DFT results

pseudowollastonite-type BaGeO3, carriers: electrons
functional: hybrid DFT (HSE06)
m_e* (HSE06, lightest direction): 0.45 m0
HSE06 conduction-band effective mass in the heavy-mass direction: 0.47 m0
assured electron DOS mass m_de calculated with the HSE06 hybrid functional: 0.45 m0
HSE06 conduction-band complexity factor: 1
assured electron complexity factor (HSE06): 1
smallest HSE06-calculated vertical energy difference between the electron band and the next band near the CB edge: 1.24 eV

MnPd2Cd (001) surface (space group P2/m, No. 10)
functional: DFT (r2SCAN)
adsorption energy of intact H2S (r²SCAN): -0.24 eV